DFT results

Crystal	Space group	System	Functional	Remark	Result	expt.
triclinic Ge2Po3O10	P-1, no. 2	-	DD-r2SCANH with spin-orbit coupling	-	excess of the least direct gap over the band gap by DD-r2SCANH 0.12 eV	-
tetragonal Sm8Si4O14Te5Se	I41/amd, no. 141	-	r2SCANh	4f levels left out	computed band gap with spin-orbit coupling 2.63 eV	-
cubic Au3Y3Sb4	I-43d, no. 220	temperature: 600, carriers: holes, doping: 19	r2SCAN	-	ratio of the best axis's peak power factor with holes at 600 K by AMSET to the worst axis's at that doping 1.0; peak figure of merit with holes at 600 K for an assumed lattice 1.84; holes' deformation potential 0.9 eV; electronic permittivity, as AMSET was given it 22.4	-
Sc6Zr2HC6O	Fm-3m	-	PBEsol	-	computed band gap 0.00 eV	-
rhombohedral Sn2Te3	R-3m, no. 166	-	r2SCAN+rVV10	-	volume 31.7 Å³ per atom	-
InAsTe	Pnma	-	rev-vdW-DF2	-	energy of formation -0.14 eV per atom	-
Cu3V2O8	P21/c	-	r2SCAN+U	-	lowest optical vibration 95 cm⁻¹	-
orthorhombic Mo2Na2O7	Cmce, no. 64	-	r2SCAN	-	energy of formation -2.21 eV per atom	formation enthalpy -2245.1 kJ/mol (298 K)
trigonal Ga3Ir2	P-3m1, no. 164	-	r2SCAN	-	root-mean-square Fermi velocity 6.00 10⁵ m/s	-
trigonal Al4ZnP4S	P3m1, no. 156	-	HSE06 with spin-orbit coupling where it matters, over all directions	-	mean electron mass 0.39 electron masses	-
orthorhombic SnZrTe3	Fddd, no. 70	-	r2SCAN	-	bulk modulus 25 GPa	-
monoclinic ScY2K3S6	C2/m, no. 12	-	HSE06	-	computed band gap 3.14 eV	-